Calculated properties

Within PET-OMAD-S (machine-learned potential), an atomically thin sheet of Pt3 S1 Se4 Te1 is found to have an energy of mixing from Pt3S2Se4 and Pt3Te2Se4 as such sheets of 13.04 meV/atom.